{"compound": "Na6Sn2Zn", "space_group": "C2/m", "system": "(010)-oriented surface, 5.5 Å thick film", "method": "PET-OMat-S (machine-learned potential)", "E_surf [J/m^2]": 0.25}
{"compound": "Li2AuP", "space_group": "P63/mmc", "system": "(0001) surface, 7.8 Å film", "method": "r2SCAN+SOC", "E_surf [J/m^2]": 0.44}
{"compound": "Ni4TiW", "space_group": "C2/m", "system": "(100)-oriented surface, 7.8 Å thick film", "method": "PBE", "E_surf [J/m^2]": 2.48}
{"compound": "HfNiSi2", "space_group": "Pmn2_1", "system": "(100)-oriented surface, 5.7 Å thick film", "method": "PBEsol", "E_surf [J/m^2]": 1.66}
{"compound": "Y2ScGaN4", "space_group": "R3m", "system": "(11-20) surface, 6.6 Å film", "method": "PBE", "remark": "doubtful: it includes the strain energy of another functional's geometry", "E_surf [J/m^2]": 1.66}
{"compound": "zirconia (ZrO2)", "space_group": "P4_2/nmc", "system": "(100)-oriented surface, 5.4 Å thick film", "experiment": "ZrO2 (tetragonal, P42/nmc): mean surface energy = 0.9 J/m² (nanostructure, surface enthalpy, nanocrystalline samples, area from XRD crystallite size, oxide melt solution calorimetry)", "method": "PW91", "remark": "doubtful: it includes the strain energy of another functional's geometry", "E_surf [J/m^2]": 1.65}
{"compound": "BTaO4", "space_group": "I41/amd", "system": "(100) surface, 9.3 Å film", "method": "PBE", "remark": "doubtful: it includes the strain energy of another functional's geometry", "E_surf [J/m^2]": 1.13}
{"compound": "alpha′-Ag3In", "space_group": "Pm-3m", "system": "(111) surface, 7.2 Å film", "method": "PBE", "remark": "doubtful: it includes the strain energy of another functional's geometry", "E_surf [J/m^2]": 0.54}